Computed values

1. YTiF6 in Fm-3m, (001) surface, 4.1 Å film: SevenNet-0 (machine-learned potential) γ<sub>surf</sub> 0.61 J/m^2
2. Pt<sub>5</sub>Cu<sub>7</sub>(010) surface in C2/m, 12.1 Å film: HSE06 (remark: doubtful: it includes the strain energy of another functional's geometry) γ<sub>surf</sub> 1.59 J/m^2
3. Ta<sub>3</sub>V<sub>2</sub>Mo<sub>3</sub>(010) surface in Immm, 6.7 Å film: HSE06 (remark: doubtful: it includes the strain energy of another functional's geometry) γ<sub>surf</sub> 3.00 J/m^2
4. Sr<sub>3</sub>IrN<sub>3</sub>(0001) surface in P6<sub>3</sub>/m, 7.9 Å film: r2SCAN+D3(BJ) γ<sub>surf</sub> 0.89 J/m^2
5. Y<sub>4</sub>RuCu<sub>2</sub>Zn(11-20) surface in R-3m, 12.2 Å film: vdW-DF2 (remark: doubtful: it includes the strain energy of another functional's geometry) γ<sub>surf</sub> 0.94 J/m^2
6. PuRh<sub>3</sub>(111) surface in Pm-3m, 9.1 Å film: HSE06 (remark: doubtful: it includes the strain energy of another functional's geometry) γ<sub>surf</sub> 1.28 J/m^2
7. Ti<sub>2</sub>Ir(100) surface in I4/mmm, 4.6 Å film: PBEsol γ<sub>surf</sub> 3.00 J/m^2
8. RuRhPtAl<sub>3</sub>(010) surface in Amm2, 4.2 Å film: HSEsol (remark: doubtful: it includes the strain energy of another functional's geometry) γ<sub>surf</sub> 2.50 J/m^2
9. Y5ScAl4 in P4/mmm, (110) surface, 7.5 Å film: r²SCAN γ<sub>surf</sub> 1.20 J/m^2
10. MgPb2SSe2 in P3m1, (11-20) surface, 10.2 Å film: PBEsol γ<sub>surf</sub> 0.46 J/m^2
11. HfZr<sub>2</sub>(10-10) surface in P6/mmm, 12.9 Å film: SevenNet-0 (machine-learned potential) γ<sub>surf</sub> 1.46 J/m^2
12. Sc<sub>2</sub>Pd<sub>2</sub>Sn(0001) surface in R-3m, 4.9 Å film: rMS-RPBEl (remark: doubtful: it includes the strain energy of another functional's geometry) γ<sub>surf</sub> 1.21 J/m^2
13. AlGeO<sub>3</sub>(10-10) surface in P-31m, 4.2 Å film: WC (remark: doubtful: it includes the strain energy of another functional's geometry) γ<sub>surf</sub> 1.37 J/m^2
14. GaAl4As5 in I-4m2, (100) surface, 6.0 Å film: LDA (remark: doubtful: it includes the strain energy of another functional's geometry) γ<sub>surf</sub> 0.95 J/m^2
15. Tl2ReCl2Br4 in C2/m, (110) surface, 11.5 Å film: r²SCAN (remark: not the ground state) γ<sub>surf</sub> 0.07 J/m^2
16. MgLa2 in Cmcm, (001) surface, 8.6 Å film: HSE12s (remark: doubtful: it includes the strain energy of another functional's geometry) γ<sub>surf</sub> 0.81 J/m^2